{"compound": "Pt4NiAu", "space_group": "P4/mmm", "method": "DFT-PBEsol", "transverse speed of sound in a polycrystal [km/s]": 1.858, "elastic Debye temperature [K]": 255.3}
{"compound": "Ca₂PtGaO₆", "space_group": "R3̄", "method": "DFT-HSE06", "transverse speed of sound in a polycrystal [km/s]": 2.538, "elastic Debye temperature [K]": 381.6}